A (101̄4) slab of NdSb₅O₁₂ (R3̄m) was studied in DFT (r2SCAN) (remark: with the H2O split), where its adsorption energy for H₂O bound to a cationic metal or metalloid centre equals -2.64 eV. The (001) surface of CuMn2AlO6 (P-1) (on: cation) was studied in r²SCAN+U (remark: with the H2O split), where its adsorption energy for H₂O bound to a cationic metal or metalloid centre equals -1.43 eV and its adsorption energy difference (CO minus H₂O) at a metal or metalloid cation site equals -0.70 eV. A (100) slab of MnGeO₄ (Cmmm) (on: cation) was studied in DFT (r2SCAN) (remark: with the H2O split), where its adsorption energy for H₂O bound to a cationic metal or metalloid centre equals -1.47 eV and its adsorption energy difference (H₂O minus NH₃) at a metal or metalloid cation site equals 0.31 eV. A (100) slab of orthorhombic Y₂W₃O₁₂ (on: cation) was studied in r²SCAN+U, where its adsorption energy for H₂O bound to a cationic metal or metalloid centre equals -1.18 eV, its adsorption energy for NH₃ bound to a cationic metal or metalloid centre equals -1.18 eV and its adsorption energy difference (H₂O minus NH₃) at a metal or metalloid cation site equals 0.01 eV. Within DFT (r2SCAN), a (101̄0) slab of 6H-perovskite Ba₃ZnRu₂O₉ (on: cation) is found to have an adsorption energy for H₂O bound to a cationic metal or metalloid centre of -0.88 eV, an adsorption energy for NH₃ bound to a cationic metal or metalloid centre of -0.86 eV and an adsorption energy difference (H₂O minus NH₃) at a metal or metalloid cation site of -0.02 eV. A (010) slab of AgMo₃O₁₀ (P2/c) (on: cation) was studied in r²SCAN+U, where its adsorption energy for H₂O bound to a cationic metal or metalloid centre equals -0.92 eV. The (001) surface of CuTaWO6 (P-421m) (on: cation) was studied in r²SCAN+U, where its adsorption energy for H₂O bound to a cationic metal or metalloid centre equals -0.53 eV, its adsorption energy for NH₃ bound to a cationic metal or metalloid centre equals -0.84 eV and its adsorption energy difference (H₂O minus NH₃) at a metal or metalloid cation site equals 0.31 eV. Within r²SCAN+U, the (100) surface of Mo2O3 (Pbcn) (remark: with the H2O split) is found to have an adsorption energy for H₂O bound to a cationic metal or metalloid centre of -1.44 eV and an adsorption energy difference (CO minus H₂O) at a metal or metalloid cation site of 0.27 eV.